formula	symmetry	theory	remark	highest zone-center phonon [cm-1]
KVF2Cl2	No. 123	DFT-r2SCAN	without LO-TO splitting	480